Calculated properties

- amorphous InGaZnO4 with a low mass density of 5.53 g cm⁻³, Ga atom (bonded to 4 O; 3.70 Å from the defect) at interstitial H (charge +1; as a hydroxyl; nearest metals Zn at 2.4 Å, Zn at 2.4 Å, Zn at 2.4 Å, Ga at 2.4 Å and In at 2.7 Å): r2SCAN meta-GGA (remark: not checked against measurements; a learned potential made the glass; without the cell's charged background, about 0.2 eV higher per unit of positive charge; with the core hole its sign may differ) Ga 1s binding energy shift without final-state effects, relative to the Ga average in the defect-free film 0.21 eV, initial-state chemical shift of the Ga 1s XPS binding energy from the same atom's defect-free value -0.01 eV